Y₂InN (yttrium indium nitride) (No. 63), (001) facet, film thickness 7.2 Å by r²SCAN => nearest-neighbor distance averaged over all atoms 2.543 Å, distance between the top and bottom atomic planes of the slab 5.160 Å, separation of the closest pair of atoms 2.359 Å